When the point defect In_Cu in tetragonal Cu1 Ge1 In1 Se4 [I-4, tetragonal] is calculated with HSE06 (remark: further charges may be stable), the transition level above valence band (+2/0) is 1.26 eV and the transition level below conduction band (+2/0) is 0.47 eV.
We ran PBE0 on the Al_Hf–S_O center in monoclinic hafnium dioxide (remark: the host may rearrange around Al_Hf–S_O(+5); Al_Hf–S_O(+5) may not be converged; a level of Al_Hf–S_O may be missing) and found that its transition level above valence band (+5/+3) is 1.25 eV.
We ran HSE06 on Bi vacancy in BiTa3O9 [P21/m] (remark: By its imaginary polar vibration the perfect crystal would distort at 0 K, and these numbers are for the undistorted form) and found that its transition level above valence band (+1/-3) is 0.95 eV and its transition level below conduction band (+1/-3) is 3.30 eV.
When the point defect H_i in orthorhombic strontium indium sulfide (SrIn2S4) [Fddd, orthorhombic] is calculated with HSE06, the transition level above valence band (+1/-1) is 2.32 eV and the transition level below conduction band (+1/-1) is 0.90 eV.
When the point defect Sr_Sc in monoclinic Bi1 O6 Sc1 Sr2 [P2_1/c, monoclinic] is calculated with r2SCAN with HSE06 band edges (remark: further charges may be stable), the transition level above valence band (0/-1) is 1.04 eV and the transition level below conduction band (0/-1) is 2.67 eV.
When the point defect Si_Mg in monoclinic As1 Mg1 P1 Si1 [Cc, monoclinic] is calculated with r2SCAN with HSE06 band edges, the transition level above valence band (+2/+1) is 1.22 eV, the transition level below conduction band (+2/+1) is 0.64 eV, the transition level above valence band (+1/0) is 1.53 eV and the transition level below conduction band (+1/0) is 0.33 eV.
When the point defect Ni_Mg in melilite-type Ba2MgGe2O7 is calculated with HSE06, the transition level above valence band (+1/0) is 1.82 eV, the transition level below conduction band (+1/0) is 3.70 eV, the transition level above valence band (0/-1) is 5.44 eV and the transition level below conduction band (0/-1) is 0.07 eV.
We ran r2SCAN with HSE06 band edges on the point defect F_O in rhombohedral Cr1 K3 Mn1 O8 [R3m, rhombohedral] (site 3a at 0 0 0.87) (remark: further charges may be stable) and found that its transition level above valence band (+1/0) is 0.99 eV and its transition level below conduction band (+1/0) is 1.06 eV.
We ran DD-RSH-CAM on the point defect Al_Be in monoclinic Be1 Na2 O4 Si1 [P2_1/c, monoclinic] (remark: further charges may be stable) and found that its transition level above valence band (+1/0) is 8.09 eV, its transition level below conduction band (+1/0) is 1.18 eV, its transition level above valence band (0/-1) is 8.57 eV and its transition level below conduction band (0/-1) is 0.71 eV.
When the Sr_Hf–W_Hf center in monoclinic ordered Hf0.5Zr0.5O2 [Pc, monoclinic] (an ordered alloy) is calculated with r2SCAN (remark: some electrons of Sr_Hf–W_Hf(-5) may be the host's own; Sr_Hf–W_Hf(-5) may not be converged; some electrons of Sr_Hf–W_Hf(-6) may be the host's own; Sr_Hf–W_Hf(-6) may not be converged), the transition level above valence band (-5/-6) is 4.64 eV.
When the Sn_Si–V_Si center in silicon-I is calculated with r2SCAN, the transition level above valence band (+1/0) is 0.11 eV, the transition level above valence band (0/-1) is 0.48 eV and the transition level above valence band (-1/-2) is 0.77 eV.
When the point defect Ba_Rb in tetragonal rubidium niobate (RbNbO3) [P4mm, tetragonal] is calculated with HSE06, the transition level above valence band (+1/0) is 3.05 eV and the transition level below conduction band (+1/0) is 0.01 eV.